Calculated properties

The band of the rock of CH3 bonded to Si (mixed with the antisymmetric Si-C stretch of CH3 bonded to Si; the 2nd highest in wavenumber of 3 such; one mode per cell) at the reacting site after the step SiMe3(NMe2) → SiMe3* + NMe2* on GaN(10-10) (bare) (supercell cross-section 1.0 nm²) was studied in PBEsol (remark: the product may have lower forms), where its harm. freq. equals 748 cm^-1.

the gas-phase abstraction Cu(hfac)(cod) + H → Cu(cyclo[CH2CH2CHCHCH2CHCHCH])(hfac) + H2 (cod: 1,5-cyclooctadiene, hfac: hexafluoroacetylacetonate) was studied in ωB97M-V//ωB97X-D3(BJ), where its Eckart tunneling coefficient of the highest-lying transition state at 100 °C equals 3.6, its Eckart tunneling coefficient of the highest-lying transition state at 200 °C equals 2.2, its Eckart tunneling coefficient of the highest-lying transition state at 300 °C equals 1.7 and its Eckart tunneling coefficient of the highest-lying transition state at 400 °C equals 1.5.

H_i defect in amorphous Sn-Zn oxide, cation ratio Sn:Zn = 1:1 (total charge -1, r(H–Sn) = 1.77 Å, r(H–Zn) = 2.02 Å, r(H···O) = 2.39 Å to the nearest O) was studied in r²SCAN (remark: a learned potential made the glass; this method's wavenumbers just missed their lab check), where its harmonic ν_max of H equals 1716 cm^-1 and its Bader atomic charge of H equals -0.40 e.

Within r²SCAN, silicon-site chromium (Cr_Si) in orthorhombic Ni2Si (space group Pnma) (remark: not checked against measurements) is found to have a solution energy of Cr relative to bulk Cr and bulk Si of 2.02 eV.

Within optB88-vdW//rev-vdW-DF2, SiHCl3 adsorbed on Si-terminated Mo3Si(110) precovered with 7.4 Br per nm² (1.35 nm² cell) (remark: the same calculation in rev-vdW-DF2 missed its lab check on clean surfaces; it binds differently on the clean surface) is found to have an adsorption energy difference from the bare surface (positive if weaker) of 0.12 eV.

Interstitial H (charge +1; 9.0 Å into the In0.5Ga0.5As from the interface; nearest its centre are H at 0.0 Å, As at 1.5 Å and In at 2.1 Å) in a stack of As-terminated In0.5Ga0.5As(001)/Al2O3 heterostructure was studied in PBEsol on HSE06 geometries (remark: atoms' shifts narrowly missed their lab check; one small model of the interface; the alloy is an ordered stand-in), where its defect-induced ΔE_B(As 3d) (initial state, one atom 3.7 Å from the defect center, lower of 2 distinct values there) equals 0.19 eV, its defect-induced As 3d BE shift without final-state effects (one atom 3.7 Å from the defect center, higher signed value of the 2 site types there) equals 0.28 eV, its defect-induced ΔE_B(As 3d) (initial state, one atom 3.8 Å from the defect center, lower of 2 distinct values there) equals 0.19 eV, its defect-induced As 3d BE shift without final-state effects (one atom 3.8 Å from the defect center, higher signed value of the 2 site types there) equals 0.29 eV, its defect-induced Ga 2p BE shift in the initial-state approximation (one atom, 3.9 Å from the defect center) equals 0.21 eV and its defect-induced Ga 2p BE shift in the initial-state approximation (one atom, 4.0 Å from the defect center) equals 0.21 eV.

Within HISS, the oxygen interstitial (O_i) in the vicinity of the bixbyite In2O3(001)–amorphous Al2O3 interface (0.0 Å into the amorphous Al2O3 from interface 2, bonded to 2 Al + 1 O at charge +2, bonded to 4 In at charge -2) (remark: one site in one model; its depth differs with its charge; the same calculation in HSE06 missed its lab check) is found to have a disproportionation energy U_eff for 2 D^q → D^(q+1) + D^(q−1), q = 0 of 2.31 eV.

Within RPBE//rev-vdW-DF2, CH3 adsorbed on Ru(0001) precovered with 5.9 Cl per nm² (1.02 nm² cell) (remark: the same calculation in rev-vdW-DF2 missed its lab check on clean surfaces) is found to have a chemisorption or physisorption energy (negative if bound) of -1.47 eV and an adsorption energy difference from the bare surface (positive if weaker) of 0.32 eV.

Within HISS, O_i in a-In-Ga-Zn-O (In:Ga:Zn = 2:1:1) (site hosting a peroxo group at defect charge 0, one O neighboring Ga at 2.01 Å and In at 2.18 Å, its partner three In at 2.20, 2.21 and 2.60 Å, Fermi level at the bottom of the conduction band, with respect to 1/2 O2) (remark: a learned potential made the glass; not checked against measurements, and a related check on crystals missed; one site in one model; includes a lasting rearrangement of the glass) is found to have a formation energy at charge -2 of -1.69 eV.

Within r²SCAN, a recoiling Hf atom in HfO2 (monoclinic baddeleyite structure, axes a < b < c, β = 99°, bonded to 7 O, 192-atom cell at 0 K, kicked along [-0.66 0.46 -1], 10° from pointing at a bonded neighbour, on a line that passes 0.4 Å from the O atom 2.2 Å ahead, one trajectory after a recoil of 61.6 eV) (remark: not checked against measurements) is found to have a stored energy of the relaxed damage of 12.94 eV.

Within r²SCAN, a pair made of zirconium-site lanthanum and an oxygen monovacancy (La_Zr–V_O) in HfZrO4 (space group Pc) (at an O site coordinated by 1 Hf and 2 Zr (mean distance 2.11 Å), magnetic moment 1 μB in charge state +2 and 0 μB in charge state +1) (remark: one charge would lose its carrier to a band; the host itself traps this carrier about as well; this method missed its lab check) is found to have a (+2/+1) thermodynamic transition level above the valence band edge of -0.13 eV and a (+2/+1) thermodynamic transition level below the conduction band edge of 4.60 eV.

Within RPBE ΔSCF on r2SCAN+rVV10 geometries, an O atom (in C12H10Co2O6; bonded to C, and to 2 Mo of the surface) of reacted dicobalt hexacarbonyl tert-butylacetylene (rearranged) on p(2×1)-O/Mo(110) (0.5 ML, threefold hollow) (coverage 0.55 × 10¹⁴ cm⁻²) (remark: not checked against measurements; other products may be lower) is found to have a ΔE_B(O 1s) + Φ(adsorbate-free surface), relative to gaseous Co2(CO)6(HC≡CtBu), O bonded to C of -2.88 eV.